Simulation summary

## Sn2CoFeSi2 (C2)
PBEsol results
remark: doubtful: the cell and its end members may not have kept one structure
energy of mixing from FeCoSn4 and FeCoSi4 in the I422 structure: 150.0 meV/atom